DFT results

With r²SCAN, we obtain for intermetallic Ba2NiPdZn6 (space group Fm-3m, No. 225) a highest nuclear quadrupole resonance frequency of zinc of 10.8 MHz.
With r²SCAN, we obtain for intermetallic MgV4Rh5 (space group P4/mmm, No. 123) a ⟨V_Bader⟩(Mg) of 5.3 Å^3, a ⟨V_Bader⟩(V) of 9.7 Å^3 and a ⟨V_Bader⟩(Rh) of 18.9 Å^3.
With r²SCAN, we obtain for intermetallic BaZnSn3 (space group I4mm, No. 107) an unsigned quadrupole coupling constant (QCC) of Zn of 2.28 MHz and a highest nuclear quadrupole resonance frequency of zinc of 0.684 MHz.
With r2SCAN+rVV10, we obtain for BaHfSb2 (barium hafnium antimonide) (space group R-3m, No. 166) a volume per atom of 31.8 Å³/atom.